- a-SiO₂ with an OH site density of 4.1 sites/nm², RuO4 adsorbed on a full inhibitor layer of butyl(dimethylamino)dimethylsilane (bound by SiMe2(nBu)(NMe2) + H* → SiC6H15* + C2H7N; 2.1 per nm²), in-plane cell area 1.45 nm²: rev-vdW-DF2//r²SCAN+rVV10 (remark: not checked against measurements; one patch of a glass that a learned potential made; the slab has a lower form) molecular E_ads, negative for exothermic adsorption -0.49 eV